Simulation summary

r²SCAN+D3(BJ) predicts that C10H10Fe (space group P21/c) (at 3 GPa) has an average volume per atom of 7.6 A^3/atom.
r2SCAN meta-GGA gives AgInTeS (space group I212121) (-2% uniaxial strain along [100]) a longest center-to-vertex distance in the Te coordination polyhedron of 2.818 Å and a ⟨ε⊥⟩ of 0.785 %.